DFT results

r2SCAN gives tetragonal Nb3Mn3N (niobium manganese nitride) (No. 109) a volume per atom of 14.0 Å³ per atom.
r2SCAN shifted to the HSE06 gap with spin–orbit coupling gives monoclinic Ba-Ca-Bi compound Ba2Ca2Bi3 (No. 12) a refractive index at 589 nm in a direction 57° from the a axis of 3.27, a refractive index at 589 nm for light polarized along b of 3.66 and a refractive index at 589 nm at 20° to the c axis of 3.68.
r2SCAN predicts that Ca2GaSnN (P21/m) has a small-sphere absorption in water over the 400–700 nm range of 11 μm²/μm³ and a small-sphere absorption in water over the 700–1350 nm range of 2.7 μm²/μm³.
r2SCAN gives tetragonal Ba-Mg-Al compound BaMg9Al2 (No. 141) an electron occupation of the 5p subshell per barium atom of 6.0, a centroid of the occupied Ba 5p PDOS (EF = 0) of -14.14 eV, an electron occupation of the 3p subshell per aluminum atom of 3.8 and a centroid of the occupied Al 3p PDOS (EF = 0) of -2.46 eV.
r2SCAN predicts that hexagonal Mg-Cu compound MgCu3 (No. 194) has a ⟨q_Bader⟩(Mg) of 1.59 e and a ⟨q_Bader⟩(Cu) of -0.53 e.
r2SCAN gives monoclinic RbCrP2O5S2 (No. 5) a magnetic moment per atom of 0.27 μB per atom.
r2SCAN+rVV10 gives monoclinic InRuF6 (indium ruthenium fluoride) (No. 12) a K/G of 2.33, a longitudinal sound velocity of 4.04 km s⁻¹, a shear wave velocity of 2.11 km s⁻¹, an average acoustic velocity of 2.36 km s⁻¹, a Debye temperature (ΘD) of 298 K and a minimum lattice thermal conductivity κ_min of 0.83 W m-1 K-1.
r2SCAN gives orthorhombic Sc-Zn-Al compound Sc2Zn2Al (No. 71) a reflectance at 450 nm of 43 %, a reflectance at 550 nm of 54 %, a reflectance at 633 nm of 58 % and a reflectance at 650 nm of 59 %.
r2SCAN gives tetragonal MgZn2MnS4 (magnesium zinc manganese sulfide) (No. 121) a bulk modulus K of 69 GPa.
r2SCAN gives rhombohedral Ta-Al compound Ta7Al6 (No. 166) a total DOS at the Fermi energy calculated with SOC of 0.61 per eV per atom and a cohesive energy including spin-orbit coupling of 5.96 eV atom⁻¹.
r2SCAN gives hexagonal V2PtN (vanadium platinum nitride) (No. 194) a ⟨q_Bader⟩(V) of 1.39 e, a ⟨q_Bader⟩(Pt) of -1.03 e and a ⟨q_Bader⟩(N) of -1.75 e.
r2SCAN gives tetragonal V-Mn-Co compound V6MnCo (No. 123) an elastic shear modulus of 75.2 GPa, a Young's modulus of elasticity of 195 GPa, a Poisson's ratio ν of 0.30, a crystallographic density Dx of 6.97 g/cm^3, a bulk modulus under hydrostatic loading of 161 GPa and a universal anisotropy index (5G_V/GR + KV/KR − 6) of 0.72.
r2SCAN+rVV10 gives triclinic C8H10N4NiO6S2 (No. 2) a hydrostatic pressure coefficient of the energy gap of 20.4 meV/GPa, a theoretical volumetric deformation potential of the energy gap of -0.60 eV, a theoretical dE_g^dir/d ln V of -0.60 eV, a fractional change in magnetic moment per fractional change in volume of -0.02 and a bulk modulus under hydrostatic loading of 29.6 GPa.
r2SCAN gives tetragonal La-Ni-Pt-Ga compound La2NiPt4Ga3 (No. 115) a Ni NQCC (absolute value) of 11.2 MHz and a highest pure quadrupole resonance frequency of nickel of 5.62 MHz.
r2SCAN+rVV10 shifted to the HSE06 gap gives rhombohedral Dy2GeAt2 (No. 166) a refractive index extrapolated to infinite wavelength of 3.41, an electronic contribution to the dielectric constant of 11.6, a refractive index at 589 nm of 2.74, a zero-frequency electronic birefringence Δn(0) of 0.732, a birefringence at 589 nm of 0.841 and an E_onset (direct absorption, α = 1/μm) of 0.94 eV.
r2SCAN shifted to the HSE06 gap predicts that monoclinic Ca2ScSbO6 (No. 11) has a refractive index extrapolated to infinite wavelength of 1.91, an electronic contribution to the dielectric constant of 3.66, a refractive index at 589 nm of 1.95, a zero-frequency electronic birefringence Δn(0) of 0.019, a birefringence at 589 nm of 0.020 and an Abbe no. of 41.